The reaction O-H* + Ru(C6H6)(chd) → O-Ru(C6H6)(chd·H)* (Ru(C6H6)(chd) = (benzene)(1,3-cyclohexadiene)ruthenium) at a full inhibitor layer of (dimethylamino)trimethylsilane (bound by SiMe3(NMe2) + H* → SiC3H9* + C2H7N; 2.8 per nm²) on a-SiO₂ with a surface OH coverage of 4.1 per nm² (10 Pa gas pressure, 1.45 nm² cell) was studied in transition-state theory on optB88-vdW//r2SCAN+rVV10 (remark: not checked against measurements; a spectator ligand has slipped on or left its metal; one patch of a glass that a learned potential made; the slab has a lower form; with estimated vibrations), where its Arrhenius activation energy at 250 °C, relative to the adsorbed state equals 3.36 eV, its log10 of the first-order rate constant for reaction of the adsorbed species, in s⁻¹, at 250 °C equals -19.9, its log10 of the back-reaction rate constant in s⁻¹ at 250 °C equals 10.1 and its log10 of the one-way (forward) rate per site in s⁻¹ at 250 °C, with no reverse reaction equals -26.5.